Calculated properties

| Compound | Method | Length of the breaking N-H bond in the transition state [Å] | Rigid-slab imaginary frequency at the first-order saddle point, given as a positive number [cm⁻¹] | Transition-state net Bader charge of the adsorbate [e] | ZPVE correction to the forward barrier height [eV] |
|---|---|---|---|---|---|
| reaction Hf(CH3O)(MeCp)2(NH3)* → Hf(CH3O)(MeCp)2(NH2)* + H* on Hf/N-terminated HfN(100) | rev-vdW-DF2 | 1.33 | 1324 | -0.44 | -0.12 |